First-principles data

LAK on r2SCAN geometries gives a Zn atom (bonded to 4 O; 3.68 Å from the defect) at an O vacancy holding one H (charge -1; as H on metal; the missing O was bonded to 1 Ga and 3 Zn; nearest metals Zn at 1.5 Å, Ga at 1.7 Å, Zn at 2.0 Å, Zn at 2.3 Å and Ga at 3.5 Å) in amorphous In-Ga-Zn oxide (In:Ga:Zn = 1:3:6) (remark: such values missed their lab check; a learned potential made the glass; metals trap two of the electrons, and in HSE06 such forms are almost never as stable as charge +1) an electric quadrupole interaction constant C_Q(⁶⁷Zn) of 28.5 MHz.
HSE06 on r2SCAN geometries gives a Zn atom (bonded to 4 O; 2.80 Å from the defect) at an O vacancy (charge +2; the missing O was bonded to 1 Ga and 3 Zn; nearest metals Zn at 2.2 Å, Zn at 2.4 Å, Zn at 2.8 Å, Ga at 2.9 Å and Ga at 3.1 Å) in amorphous gallium zinc oxide with an atomic Ga:Zn ratio of 1:5 (remark: such values missed their lab check; a learned potential made the glass; includes a lasting rearrangement of the glass) an electric quadrupole interaction constant C_Q(⁶⁷Zn) of 12.9 MHz.
r2SCAN with semicore states predicts that a Zn atom (bonded to 4 O at 1.91 to 2.09 Å) in amorphous In-Zn oxide (In:Zn = 1:2) (defect-free, quenched sample 3) (remark: such values missed their lab check; a learned potential made the glass) has an electric quadrupole interaction constant C_Q(⁶⁷Zn) of 26.9 MHz.
LAK on r2SCAN geometries predicts that a Zn atom (bonded to 4 O at 1.94 to 2.14 Å) in amorphous gallium zinc oxide with an atomic Ga:Zn ratio of 1:2 (defect-free, quenched sample 4) (remark: such values missed their lab check; a learned potential made the glass) has an electric quadrupole interaction constant C_Q(⁶⁷Zn) of -17.3 MHz.
DFT-r2SCAN predicts that a Zn atom (bonded to 4 O; 3.94 Å from the defect) at interstitial H (charge -1; as H on metal; nearest metals Zn at 1.6 Å, Zn at 1.7 Å, In at 3.0 Å, Zn at 3.0 Å and In at 3.1 Å) in amorphous indium zinc oxide with an atomic In:Zn ratio of 1:3 (remark: such values missed their lab check; a learned potential made the glass; the structure isn't a minimum in HSE06; usually not the lowest form at this charge) has an electric quadrupole interaction constant C_Q(⁶⁷Zn) of 17.4 MHz and an EFG tensor asymmetry of 0.63.
LAK on r2SCAN geometries gives a Zn atom (bonded to 4 O and 1 H; to 5 O without the defect; 1.92 Å from the defect) at an O vacancy holding two H (charge +2; as one H on metal and a hydroxyl; the missing O was bonded to 2 Ga and 1 Zn; nearest metals Ga at 1.7 Å, Zn at 2.0 Å, Ga at 2.5 Å, Zn at 2.9 Å and Ga at 3.1 Å) in amorphous Ga-Zn oxide (Ga:Zn = 2:1) (remark: such values missed their lab check; a learned potential made the glass; includes a lasting rearrangement of the glass) an electric quadrupole interaction constant C_Q(⁶⁷Zn) of 23.0 MHz.
LAK on r2SCAN geometries predicts that a Zn atom (bonded to 4 O; 3.93 Å from the defect) at an O vacancy holding one H (charge -1; as H on metal; the missing O was bonded to 2 Ga and 1 Zn; nearest metals Zn at 1.7 Å, Ga at 1.7 Å, Ga at 2.1 Å, Zn at 3.4 Å and Ga at 3.5 Å) in amorphous gallium zinc oxide with an atomic Ga:Zn ratio of 1:1 (remark: such values missed their lab check; a learned potential made the glass; metals trap two of the electrons) has an electric quadrupole interaction constant C_Q(⁶⁷Zn) of -12.3 MHz.
HSE06 on r2SCAN geometries gives a Zn atom (bonded to 4 O; 2.52 Å from the defect) at interstitial H (charge +1; as a hydroxyl; nearest metals Zn at 2.2 Å, Zn at 2.3 Å, Zn at 2.4 Å, Zn at 2.5 Å and Zn at 2.6 Å) in amorphous indium zinc oxide with an atomic In:Zn ratio of 1:5 (remark: such values missed their lab check; a learned potential made the glass; the sign means little, as η is near 1) an electric quadrupole interaction constant C_Q(⁶⁷Zn) of -11.5 MHz.
LAK on r2SCAN geometries gives a Zn atom (bonded to 4 O at 1.90 to 2.00 Å) in amorphous In-Zn oxide (In:Zn = 2:1) (defect-free, quenched sample 3) (remark: such values missed their lab check; a learned potential made the glass) an electric quadrupole interaction constant C_Q(⁶⁷Zn) of 22.0 MHz.
DFT-r2SCAN gives a Zn atom (bonded to 4 O and 1 H; to 4 O without the defect; 1.85 Å from the defect) at interstitial H (charge -1; as H on metal; nearest metals In at 1.8 Å, Zn at 1.9 Å, In at 2.8 Å, Zn at 2.9 Å and In at 2.9 Å) in amorphous In-Zn oxide (In:Zn = 5:1) (remark: such values missed their lab check; a learned potential made the glass; usually not the lowest form at this charge) an electric quadrupole interaction constant C_Q(⁶⁷Zn) of -14.8 MHz and an EFG tensor asymmetry of 0.62.
HSE06 on r2SCAN geometries gives a Zn atom (bonded to 4 O; 3.82 Å from the defect) at an O vacancy (charge +2; the missing O was bonded to 3 In and 1 Zn; nearest metals Zn at 2.1 Å, In at 2.2 Å, In at 2.4 Å, In at 2.6 Å and In at 3.5 Å) in amorphous indium gallium zinc oxide with an atomic ratio of In:Ga:Zn = 2:1:3 (remark: such values missed their lab check; a learned potential made the glass; includes a lasting rearrangement of the glass) an electric quadrupole interaction constant C_Q(⁶⁷Zn) of -22.0 MHz.
LAK on r2SCAN geometries predicts that a Zn atom (bonded to 4 O; 3.48 Å from the defect) at an O vacancy (charge 0; the missing O was bonded to 1 In and 2 Zn; nearest metals Zn at 1.4 Å, Zn at 1.7 Å, In at 1.9 Å, Zn at 3.4 Å and Zn at 3.5 Å) in amorphous indium zinc oxide with an atomic In:Zn ratio of 1:1 (remark: such values missed their lab check; a learned potential made the glass) has an electric quadrupole interaction constant C_Q(⁶⁷Zn) of 21.7 MHz.